* Al1 As2 Ga1 [No. 26]: r2SCAN meta-GGA volume 22.8 Å³ per atom
* C1 Cs1 N1 S1 [No. 62]: HSE06@PBE calculated smallest direct gap 5.415 eV
* MnFe [P4/mmm]: DFT (PBE) (remark: doubtful) density of states within about 0.2 eV of the Fermi level 1.568 states/eV per atom, mean Fermi velocity 3.060 10⁵ m/s
* C1 Ge2 O2 [No. 119], +0.5% biaxial strain in the (001) plane: DFT-LDA calculated band gap 1.44 eV